- HfZrO4 in Pc, H–W complex (H_i–W_Hf), net spin 2 μB at charge +1 and 1 μB at charge 0, in a metastable form at charge +1: HISS (remark: a lower electronic state was found; one vibration describes it poorly; the host also self-traps holes; such values missed their lab check) 0 K emission peak width (FWHM) for capture of a VBM hole by the 0 charge state 0.60 eV
- m-HfO2, H–vacancy complex (H_i–V_O), on the O site with 3 Hf neighbours at a mean 2.08 Å, net spin 1 μB at charge +2 and 0 μB at charge +1, in a metastable form at charge +2: DD-r2SCAN (remark: one charge is never the lowest (negative U); the pair isn't bound at some charges; such values missed their lab check) photoluminescence linewidth at 0 K for recombination of a conduction-band electron with the defect in charge state +2 0.54 eV